Calculated properties

| Compound | Space group | Theory | Result |
|---|---|---|---|
| AgGaSiSe₄ | I4̄, No. 82 | r2SCAN + SOC | hole-band spin splitting 22 meV; magnitude of the conduction-band spin splitting 0.00 meV |
| Bi(NO₃)(SeO₃) | C2/c, No. 15 | r2SCAN + SOC | hole-band spin splitting 0.00 meV; VB spin-splitting coefficient α 0.00 eV Å; magnitude of the conduction-band spin splitting 0.00 meV; linear spin-splitting coefficient of the conduction band 0.00 eV Å |
| La₃AuS₆ | P1̄, No. 2 | r2SCAN + SOC | hole-band spin splitting 0.00 meV; VB spin-splitting coefficient α 0.00 eV Å; magnitude of the conduction-band spin splitting 0.00 meV; linear spin-splitting coefficient of the conduction band 0.00 eV Å |
| LaYSe₃ | Pmmn, No. 59 | r2SCAN + SOC | hole-band spin splitting 0.00 meV; VB spin-splitting coefficient α 0.00 eV Å; magnitude of the conduction-band spin splitting 0.00 meV; linear spin-splitting coefficient of the conduction band 0.00 eV Å |
| Na₆Mo₁₀O₃₃ | P1̄, No. 2 | r2SCAN + SOC | hole-band spin splitting 0.00 meV; VB spin-splitting coefficient α 0.00 eV Å; magnitude of the conduction-band spin splitting 0.00 meV; linear spin-splitting coefficient of the conduction band 0.00 eV Å |
| Cs₂AgBaBr₅ | Cmc2₁, No. 36 | r2SCAN + SOC | hole-band spin splitting 3 meV; VB spin-splitting coefficient α 0.09 eV Å; magnitude of the conduction-band spin splitting 0.00 meV |
| SnSb₄Te₇ | P3̄m1, No. 164 | r2SCAN + SOC | hole-band spin splitting 0.00 meV; VB spin-splitting coefficient α 0.00 eV Å; magnitude of the conduction-band spin splitting 0.00 meV; linear spin-splitting coefficient of the conduction band 0.00 eV Å |
| wurtzite-stannite Cu₂ZnSiS₄ | - | r2SCAN + SOC | hole-band spin splitting 1 meV; VB spin-splitting coefficient α 0.07 eV Å; magnitude of the conduction-band spin splitting 0.00 meV |